Calculated properties

Calculations on PdSnBi$_{2}$ (#65) with PBEsol yield a ΔH$_{f}$ of -0.06 eV per atom.

With r2SCAN+SOC, we obtain for W2PtPd3 (Pmm2) a ΔH$_{f}$ of -0.12 eV per atom.

With PBEsol, we obtain for ZrSc$_{2}$Fe$_{3}$Pt$_{6}$ (#12) a ΔH$_{f}$ of -0.75 eV per atom.

Calculations on CdIn$_{2}$GeSb$_{4}$ (#121) with PBEsol yield a ΔH$_{f}$ of 0.00 eV per atom.

With MACE-MPA-0 (machine-learned potential), we obtain for Sn3CdO4 (Amm2) (remark: doubtful: it includes the strain energy of another functional's geometry) a ΔH$_{f}$ of -1.26 eV per atom.

With HSE06, we obtain for CaPdAlGe (#160) (remark: doubtful: it includes the strain energy of another functional's geometry) a ΔH$_{f}$ of -0.70 eV per atom.

With r²SCAN, we obtain for YCuP (P-6m2) a ΔH$_{f}$ of -1.16 eV per atom.

With HSE06, we obtain for TaTiPd$_{2}$Cu$_{2}$Al$_{2}$ (#115) (remark: doubtful: it includes the strain energy of another functional's geometry) a ΔH$_{f}$ of -0.51 eV per atom.

With TM, we obtain for Mg3SSe2 (Immm) a ΔH$_{f}$ of -1.38 eV per atom.

Calculations on Nb$_{2}$IrPt$_{5}$ (#139) with PBEsol yield a ΔH$_{f}$ of -0.56 eV per atom.

Calculations on Mn$_{2}$FeSn (#216) with LDA (remark: doubtful: it includes the strain energy of another functional's geometry) yield a ΔH$_{f}$ of 0.39 eV per atom.

With LDA, we obtain for Pb$_{2}$MnI$_{6}$ (#162) (remark: doubtful: it includes the strain energy of another functional's geometry) a ΔH$_{f}$ of -0.77 eV per atom.

With r²SCAN, we obtain for In$_{2}$Ga$_{2}$Sb$_{3}$As (#156) a ΔH$_{f}$ of -0.20 eV per atom.

With r²SCAN, we obtain for Ga$_{5}$PAsSb$_{3}$ (#44) a ΔH$_{f}$ of -0.29 eV per atom.

With PBEsol+D3(BJ), we obtain for AuCu$_{5}$In$_{2}$ (#139) a ΔH$_{f}$ of -0.01 eV per atom.

With PET-OMAD-S (machine-learned potential), we obtain for In$_{2}$S$_{2}$Se (#109) a ΔH$_{f}$ of -0.50 eV per atom.